DFT results

| Crystal | Symmetry | Functional | D(E) averaged from about 0.4 eV below to about 0.4 eV above EF [states/eV per atom] |
|---|---|---|---|
| Ta5Al | Cmmm | AM05 | 0.962 |